Compound	Symmetry	Case	Theory	Remark	Result
Hf(NMe2)4 adsorbed on GaN(10-10), with one OH on each top Ga and one H on each top N	-	coverage 1.01 per nm², reacted: split into HfC6H18N3 (on O) and C2H7N (with H from the surface, unbound), 1 Hf-N bond opened	HSE06-D3//r²SCAN+rVV10	not checked against measurements; other products may be lower	reactive adsorption energy E_ads vs. gas-phase adsorbate (more negative = stronger binding) -2.30 eV
gaseous MnCp(CO)2(N2)	-	name: dicarbonyl(cyclopentadienyl)(dinitrogen)manganese	G0W0@ωB97X-D3(BJ)//ωB97X-D3(BJ)	not checked against measurements	IE of occupied level 19, numbered from the top with degenerate levels merged 19.7 eV; IE of occupied level 20, numbered from the top with degenerate levels merged 23.0 eV; IE of occupied level 21, numbered from the top with degenerate levels merged 27.4 eV; IE of occupied level 22, numbered from the top with degenerate levels merged 34.0 eV; IE of occupied level 23, numbered from the top with degenerate levels merged 34.3 eV
SiH₃SiH₂ adsorbed on a Ru(0001) slab already carrying 3.1 Me-amd per nm²	-	1.59 nm² cell, Me-amd: N,N'-dimethylacetamidinate	optB88-vdW//rev-vdW-DF2	the same calculation in rev-vdW-DF2 missed its lab check on clean surfaces; an adsorbate has partly split; an adsorbed state may be short-lived; the clean surface's cell may differ in width	change in E_ads with respect to the pristine surface (positive = less strongly bound) 1.45 eV
fluorinated (1̄11)-oriented slab of monoclinic ZrO₂ with 18.0 × 10¹⁴ fluorine atoms per cm²	-	ligand transfer F* + AlCl(CH3)2 → Cl* + AlF(CH3)2, which hands Cl to a top Zr atom (originally bonded to 5 F and 3 O; already with 1 Cl in place of as many F), cell area 1.33 nm²	RPBE//r²SCAN+rVV10	not checked against measurements; the starting surface has a lower form; the surface is metastable, as it has a lower form	energy of the lowest-energy bound state located relative to the separated reactants -0.32 eV
otherwise clean GaAs(110), strained by +3.0% in its plane	-	reaction CH3* + H* → CH4(g) (recombinative desorption) at two bonded surface atoms (Ga-CH3 and As-H), 1.44 nm² cell	transition-state theory on RPBE//r²SCAN+rVV10	r2SCAN+rVV10 missed its lab check on barriers; a higher saddle may lie on the way	log₁₀ of the first-order rate constant for barrier crossing at 400 °C, in s⁻¹ 1.9; log₁₀ of the first-order rate constant for barrier crossing at 550 °C, in s⁻¹ 3.9; log₁₀ of the first-order rate constant for barrier crossing at 700 °C, in s⁻¹ 5.3
reaction Co(Me-amd)2(g) + 21/10 (CH3)3CNH2(g) → Co(s) + 21/10 CH3C(CH2)NH2(g) + 14/5 CHCNH2(g) + 3/5 N2(g) + 9/2 CH4(g)	-	Me-amd: N,N'-dimethylacetamidinate	r²SCAN+rVV10//rev-vdW-DF2	this method missed its lab check, putting depositions too far uphill	reaction energy without zero-point or thermal corrections 6.50 eV; Gibbs free energy change at 200 °C for gaseous reactants and products each at 1 bar 0.78 eV; Gibbs free energy change at 300 °C for gaseous reactants and products each at 1 bar -0.28 eV; Gibbs free energy change at 400 °C for gaseous reactants and products each at 1 bar -1.33 eV
sphalerite-type CdTe	-	Na substituting for Cd paired with a Cd-site vacancy, most stable configuration of each charge state	DD-r²SCAN	the pair may not be bound; not checked against measurements	lowest principal value of the force dipole tensor at defect charge q = -3, Fermi level at the top of the valence band (positive when it dilates the crystal) -5.2 eV; intermediate principal value of the elastic dipole tensor (positive = expansive) for charge state -3, Fermi level at the VBM -5.1 eV; highest elastic dipole principal value for the defect with charge -3, Fermi level at the top of the valence band (expansion positive) -4.8 eV
In_2 adsorbed on pristine rutile TiO₂(110)	-	minimum-energy configuration found, non-reacted with the surface	HSE06+D3(BJ)//r²SCAN+rVV10	the same calculation in r2SCAN+rVV10 missed its lab check; the program warned about an electronic state; depends on the slab's thickness	average adatom–adatom binding energy per atom of the cluster, isolated-adatom reference (positive = attractive) -0.04 eV; energy required to detach a single atom from the cluster onto the bare surface as an isolated adatom -0.09 eV; E_bind per atom, free-atom reference (positive = stable) 2.34 eV
bixbyite In₂O₃	-	Mg substituting for In paired with N substituting for O, charge +2, spin 1, on the In site with 6 O at a mean 2.19 Å, about C1 symmetry, nucleus: N with 1 O at 1.26 Å, 1 Mg at 2.33 Å and 2 In at 2.51 to 2.55 Å, part of the defect and with the most spin	DFT-HSE06	-	¹⁴N principal hyperfine coupling constant (smallest in magnitude) -15.6 MHz; ¹⁴N principal hyperfine coupling constant (middle by magnitude) 34.8 MHz; A(¹⁴N) principal value (largest in magnitude) 39.1 MHz; core-polarization contribution to the ¹⁴N isotropic hyperfine coupling constant -33.5 MHz
the third transition state in the aqueous oxidation of the Si-H bond of SiH(OH)2-H by peracetic acid	-	3 further explicit waters, etchant at 1 mol/L, multistep oxidation; at this point: H-O forms, Si-H breaks and O-O breaks	ωB97M-V/SMD//B3LYP-D4	-	Si–H(leaving group) Wiberg bond index 0.59; IAO charge on the central Si atom 1.43 e; leaving H atom charge (IAO) -0.21 e
HfO₂	Pca2₁	C substituting for O paired with Y substituting for Hf, charge 0, spin 1/2, on the O site with 4 Hf at a mean 2.18 Å, about C1 symmetry, nucleus: O with 2 Hf at 1.99 to 2.11 Å and 1 Y at 2.26 Å, 2.62 Å from the atom with the most spin	PBEsol on HSE06 geometries	the electron may be partly the host's own	¹⁷O isotropic hyperfine coupling constant -15.3 MHz; electron–nuclear dipolar coupling constant T for ¹⁷O (A∥ = A_iso + 2T) -5.88 MHz; oxygen-17 quadrupole coupling constant (QCC) 1.03 MHz; net spin within the atom's Voronoi cell 0.042 electrons
polar orthorhombic (Pca2_1) ZrO₂, Y on 3.12% of cation sites, Gd on 3.12% of cation sites, compensating O vacancies on 1.56% of O sites	-	fully relaxed (zero stress), one Zr₃₀YGdO₆₃ SQS realization, single ferroelectric domain, Voigt axes 1 ∥ long lattice vector and 3 ∥ P counted from fluorite	r²SCAN+rVV10	not checked against measurements	piezoelectric strain coefficient d33 -2.8 pm/V; piezoelectric strain coefficient d31 -1.5 pm/V; piezoelectric strain coefficient d32 -3.5 pm/V; piezoelectric strain coefficient d15 -2.4 pm/V; piezoelectric strain coefficient d24 8.5 pm/V; d33,f of a substrate-clamped film along the c axis -4.40 pm/V
WSi₂	I4/mmm	one He atom captured by the Si monovacancy, He at Si vacancy, 9 Si and 5 W neighbours, vacancy formation included, He gas and elemental Si references	DFT-r2SCAN	not checked against measurements; vacancy energies converge slowly with the cell's size in this crystal	energy of solution ΔE_sol (ZPE not included) 3.94 eV; zero-point-corrected energy of solution ΔE_sol 4.04 eV
GaN, layered hexagonal, buckling suppressed by constraint, cation-site dopants Li (8.33%) and Ta (8.33%)	-	stress-free, Ga₄₀Li₄Ta₄N₄₈ SQS supercell, one configuration	r²SCAN+rVV10	-	effective coordination number around Ga 3.7; average bond distance of Ga to its bonded neighbors 1.953 Å; effective coordination number around Li 3.6; average bond distance of Li to its bonded neighbors 2.039 Å; effective coordination number around Ta 4.2; average bond distance of Ta to its bonded neighbors 1.979 Å
Ti	P63/mmc	Li on Ti's site at the top of the slip by 1/3[-12-10] on (10-10)	RPBE on r²SCAN geometries	not checked against measurements	E_seg at the site nearest the fault plane, negative for binding 0.072 eV; segregation energy at the lowest-energy site near the fault (negative = bound) -0.164 eV
amorphous In-Ga-Zn oxide (In:Ga:Zn = 3:1:1)	-	O atom (bonded to 2 In and 1 Ga; to 2 In and 2 Zn without the defect; 3.60 Å from the defect) at interstitial H (charge -1; as a hydroxyl; nearest metals Zn at 2.4 Å, In at 2.6 Å, Ga at 2.6 Å, In at 2.7 Å and In at 2.9 Å)	DFT-r2SCAN	such values missed their lab check; a learned potential made the glass; metals trap two of the electrons, and in HSE06 such forms are almost never as stable as charge +1; includes a lasting rearrangement of the glass	¹⁷O quadrupolar coupling constant C_Q 3.91 MHz; asymmetry η_Q of the quadrupole coupling tensor 0.65
6-fold site of α-AlF₃(011̄2)	-	reaction Al* + 3 F* + 3 HCl(g) → Al vacancy + AlCl3(g) + 3 HF(g) at a top Al atom (originally bonded to 6 F), cell area 1.92 nm²	HSE06-D3(BJ)//r²SCAN+rVV10	r2SCAN+rVV10 missed its lab check on which materials etch	total reaction energy per atom removed 5.77 eV
loss of one H atom from adsorbed CH₃CH₂CH₃ to the surface, forming CH₃CH₂CH₂* and H*, on Al-terminated Ni₂Al₃(101̄1)	-	-	rev-vdW-DF2	not checked against measurements	reaction energy with each species adsorbed separately -0.43 eV
Ni	Fm3̄m	unsupported nanowire of diameter 0.87 nm with its axis along [110], made, 14 atoms in one repeat length	DFT-PBEsol	not checked against measurements	energy per atom relative to the bulk crystal at 0 K 0.794 eV atom⁻¹; (E − E_bulk)/A at 0 K (A the nominal surface area) 2.66 J/m2
Mg diffusion along the coincidence interface of Cu(001) with TiN(001)	-	13:9 coincidence cell, rotation angle 33.7°, TiN strained by 1.5% and 1.5%	DFT-r2SCAN	this method missed its lab check; an idealized interface	E(substitutional Mg) − E(most stable Mg state there) 0.00 eV; energy of the Mg_Cu–v_Cu pair above the most favourable Mg configuration there 0.24 eV; E(Mg interstitial or interstitialcy) − E(most stable Mg state there) 0.31 eV
gaseous MnCp(CO)2(NH3)⁺	-	doublet, cation of: amminedicarbonyl(cyclopentadienyl)manganese	ωB97X-D3(BJ)	-	Cp(centroid)–Mn–N angle 126 degrees
reaction chd* → cyclo[CH2CHCHCHCHCH]* + H* on Ir(111) precovered with 1.9 hfac per nm²	-	1.61 nm² cell, chd: 1,3-cyclohexadiene, hfac: hexafluoroacetylacetonate	rev-vdW-DF2	this method missed its lab check on clean surfaces' barriers; the clean surface's cell may differ in width	transition-state energy relative to that on the clean surface, both referenced to the gas phase 0.04 eV
SiH₃Br* → SiH₃* + Br* on Si-terminated HfSi(210) (b < c < a)	-	-	RPBE//rev-vdW-DF2	it probably has a faster way to split	intrinsic activation energy of the surface step, from the adsorbed reactant 0.44 eV; transition-state energy referenced to the vapour-phase reactant -0.38 eV
the reaction Si3H8* → SiH3SiH2SiH2* + H* on Ni/Si-terminated NiSi(111) precovered with 1.9 (Cp) per nm²	-	1.54 nm² cell	rev-vdW-DF2	getting through the layer probably has a higher barrier	Si–H distance in the transition state, breaking bond 2.01 Å; TS imaginary mode frequency with a frozen slab (absolute value) 444 1/cm; q_Bader(ads) at the TS -0.25 e; ZPE difference between transition state and initial state -0.08 eV
ordered Hf₀.₅Zr₀.₅O₂	Pc	Ga substituting for Hf paired with Si substituting for Hf, polar orthorhombic phase, Hf and Zr in alternate (001) planes, charge -1, C1 symmetry, local vibrational mode: the highest of 3, mainly a stretch of O-Si	HSE06 at r²SCAN's lattice	its lab check passed, but had no case like this	harm. freq. 916 1/cm
MoOCl₃* → MoOCl₂* + Cl* on Mo(110) precovered with 10.7 O/nm²	-	A = 1.12 nm²	rev-vdW-DF2	this method missed its lab check on clean surfaces' barriers; the layer has a lower arrangement that the search missed; the layer rearranges into a higher form than its reference, and a lower one may exist	transition-state energy referenced to the vapour-phase reactant -2.78 eV; transition-state energy relative to that on the clean surface, both referenced to the gas phase 2.38 eV
vitreous Na₂Si₂O₅	-	one Ar atom	rev-vdW-DF2 on r²SCAN+rVV10 geometries	not checked against measurements; a learned potential made the glass	median permeation barrier over 5 cells (highest point on the lowest-barrier path through the glass, relative to the free gas) 1.85 eV; overall diffusion barrier along the optimal minimum-energy path (MEP) through the glass, referenced to the lowest-energy site (5-cell median) 1.53 eV
C	Fd3̄m	N_C at the (111) intrinsic stacking fault, net charge +1 e	HSE06 on r²SCAN geometries (VASP)	not checked against measurements	E_seg at the site nearest the fault plane, negative for binding 0.027 eV; segregation energy at the lowest-energy site near the fault (negative = bound) 0.008 eV
Ga-Zn-O in the amorphous phase (Ga:Zn at. ratio 1:1)	-	O atom (bonded to 2 Ga and 1 Zn; 3.13 Å from the defect) at an O vacancy (charge 0; the missing O was bonded to 2 Ga and 1 Zn; nearest metals Ga at 1.5 Å, Ga at 1.7 Å, Ga at 3.5 Å, Ga at 3.6 Å and Zn at 3.6 Å)	DFT-r2SCAN	not checked against measurements; a learned potential made the glass; includes a lasting rearrangement of the glass; with the core hole its sign may differ	initial-state O 1s core-level binding energy shift relative to the O average in the defect-free film -0.14 eV; initial-state O 1s core-level binding energy shift relative to the same atom in the defect-free structure -0.20 eV
a-In–Ga–Zn–O with cation ratio In:Ga:Zn = 1:1:4	-	O atom (bonded to 1 In and 3 Zn; 3.34 Å from the defect) at an O vacancy with one H 4.2 Å away (charge -1; as H on metal; the missing O was bonded to 4 Zn; the metals nearest to the vacant site are Zn at 1.5 Å, Zn at 1.7 Å, In at 2.1 Å, Zn at 2.7 Å and Zn at 3.3 Å)	LAK on r²SCAN geometries	such values missed their lab check; a learned potential made the glass; it may ionize in a larger cell; metals trap two of the electrons, and in HSE06 such forms are almost never as stable as charge +1	¹⁷O quadrupolar coupling constant C_Q 2.78 MHz
BaZrO3	Pm-3m	cleavage on the (110) plane, cubic perovskite structure, a cut that shares one atomic plane's atoms between the two sides, with O outermost on both sides	DFT-r2SCAN	this cut was chosen for its relaxed work, and a flat one may break fewer bonds; on a k-mesh that may miss the band edges	calculated band gap at a rigid opening of 0.15 Å 3.59 eV; calculated band gap at a rigid opening of 0.3 Å 3.26 eV; calculated band gap at a rigid opening of 0.45 Å 2.97 eV; calculated band gap at a rigid opening of 0.6 Å 2.76 eV; calculated band gap at a rigid opening of 0.8 Å 2.57 eV; calculated band gap at a rigid opening of 1.05 Å 2.45 eV
adsorbate-free hexagonal La₂O₃(0001)	-	C atom (bonded to 3 H and N; one of 8 alike) of intact adsorbed Hf(NMe2)4, coverage = 0.83/nm2	r²SCAN ΔSCF on r²SCAN+rVV10 geometries	not checked against measurements; a little less sure, as it converged slowly	C 1s core-level shift (CLS) vs. C bonded to 3 H and N in gas-phase TDMAH, averaged over 8 such atoms -0.84 eV; screening (final-state) component of the C 1s XPS shift relative to the 8-atom average for C bonded to 3 H and N in free Hf[N(CH3)2]4 molecules -1.07 eV